Calculated properties

- alpha-PbO2-type SnO2 (space group Pbcn), Be substituting for Sn, 1 in 8: SevenNet-l3i5 (machine-learned potential) substitution energy 3.0 eV
- MgB2F8 (space group C2/m), sheet, 1 layer: PBEsol+D3(BJ) (remark: doubtful: it includes the strain energy of another functional's geometry) energy of formation -3.0 eV/atom
- Zr2O2TeS (space group Imma): MACE-MPA-0+D3(BJ) (machine-learned potential) energy of formation -2.4 eV/atom
- Sr-Pd-Au-Ga compound Sr2Pd3AuGa4 (space group P-4m2), substitutional cadmium impurity at the gallium site (site 1 of 3), 1 out of 16: MACE-MPA-0 (machine-learned potential) substitution energy 0.5 eV
- yttrium iron silicide Y2Fe3Si (space group P6_3/mmc): PBEsol transverse speed of sound in a polycrystal 3.105 km/s, elastic Debye temperature 415.3 K
- V2ZrCrN4 (space group Pmmm): PET-OMat-S (machine-learned potential) shear modulus (Hill average) 98.47 GPa, Young's modulus (Hill average) 257.9 GPa, highest zone-centre vibration of the computed cell 604.4 cm⁻¹, Poisson's ratio (Hill average) 0.309, longitudinal speed of sound in a polycrystal 7.466 km/s, transverse speed of sound in a polycrystal 3.922 km/s
- Ta-Nb compound Ta8Nb5 (space group P-1): PBEsol volume 18 Å³/atom
- strontium ruthenium rhodium silicide SrRuRhSi2 (space group I-4m2): PBEsol volume 18 Å³/atom
- rhodium indium lead sulfide Rh3InPbS2 (space group R-3m), neutral sulfur vacancy, 28 atoms per supercell: r²SCAN mean outward shift of the defect site's first shell of neighbours -0.015 Å, largest shift of a host atom 0.250 Å
- Ti-Ir-Co-Al compound TiIrCoAl (space group F-43m), substitutional nickel impurity at the iridium site, 1 out of 8: r2SCAN+rVV10 (remark: doubtful: it includes the strain energy of another functional's geometry) substitution energy 1.2 eV
- Co2Ni2InSnSb2 (space group Pmm2): r²SCAN volume 17 Å³/atom
- La-Pd-Zn-Al compound La2Pd4ZnAl3 (space group C222), neutral zinc-on-aluminum antisite defect (4-fold site), 30 atoms per supercell: r²SCAN density of states within about 0.4 eV of the Fermi level 0.653 states/eV per atom
- Ti-Pd-Cu compound TiPd7Cu4 (space group P-3m1), (10-10) slab, slab thickness = 3.7 Å: PBEsol density of states within about 0.2 eV of the Fermi level 0.796 states/eV per atom
- V-Mo-Fe compound V2MoFe (space group Fm-3m), (110) slab, slab thickness = 8.3 Å: HISS+SOC work function 4.9 eV
- lanthanum scandium bismuth phosphide La2Sc2Bi2P (space group I4/mmm), (100) slab, slab thickness = 4.8 Å: HSE06 calculated band gap 0.0 eV
- Hf2Nb2Zn (space group I4/mmm), (101) surface, 9.8 Å film: vdW-DF-C09 density of states within about 0.2 eV of the Fermi level 1.232 states/eV per atom
- Ta2Mo4C3 (space group C2/m), neutral Mo interstitial, 27-atom cell, from the pure elements: LDA (remark: doubtful: it includes the strain energy of another functional's geometry) defect formation energy 6.5 eV
- ZrTiGe2Te2 (space group P4mm), substitutional bismuth impurity at the zirconium site, 1 out of 4: HSE06 calculated widest gap near the Fermi level 0.255 eV, calculated gap between filled and empty levels 0.000 eV
- UPTe (space group I4/mmm), (100) slab, slab thickness = 6.0 Å: HSE06 net moment 0.6 μB/atom
- Mo-Rh compound Mo3Rh5 (space group Amm2), neutral molybdenum vacancy (site 3 of 3), 32 atoms per supercell: r2SCAN+rVV10 density of states within about 0.4 eV of the Fermi level 0.801 states/eV per atom
- gadolinium bismuth oxide GdBiO3 (space group Cm), neutral gadolinium vacancy, 30 atoms per supercell: MS1 net spin moment of the cell 34 μB, largest spin moment on one atom 6.819 μB
- strontium palladium antimonide SrPdSb (space group I4_1md), neutral strontium vacancy, pure-element reservoirs, 30-atom supercell: LDA (remark: doubtful: it includes the strain energy of another functional's geometry) defect formation energy 4.6 eV
- UOS (space group P4/nmm), (100) slab, slab thickness = 7.5 Å: PBEsol (remark: doubtful) work function 3.9 eV
- copper manganese zirconium sulfide CuMnZrS4 (space group Imma), substitutional arsenic impurity at the sulfur site (next to 1 Cu, 1 Mn and 2 Zr), 1 out of 16: r²SCAN substitution energy 2.1 eV